At the r2SCAN meta-GGA level, Hf2ZrRh6Ga3 (Immm) shows a density of 11.48 g/cm³, a mean distance to the nearest neighbour of 2.717 Å, a lattice constant a of 4.211 Å, a lattice constant b of 6.927 Å, a lattice constant c of 12.64 Å and a mean distance from Hf to its 12 nearest neighbours of 2.806 Å.

According to r2SCAN meta-GGA, Na2BeGeSe3S (P1) has a mean electronic relative permittivity of 5.048 and a long-wavelength refractive index (mean over directions) of 2.247.

At the DFT (PBEsol) level, Li2BaTe2 (I4/mmm) shows a volume of 27.5 Å³/atom.

At the DFT-LDA level, Sr3SnSe4 (Cmmm) shows a mean electron mass of 0.28 m_e.